Calculated properties

Crystal & System & Method & Remark & Adsorption energy (negative if bound) [eV] \\
\hline
SiCl4 adsorbed on amorphous SiO2 with 4.1 Si-CH3 per nm² & coverage 0.69 per nm², intact & HSE06-D3//r2SCAN+rVV10 & not checked against measurements; one small patch, and a learned potential made the glass; at best metastable, as a reacted form is lower in r2SCAN+rVV10 & -0.55 \\